Calculations on ordered Se1.5S5.5As in P-1 (+1.6% [001] uniaxial strain) with HSE06@PBE yield a computed energy gap of 1.57 eV.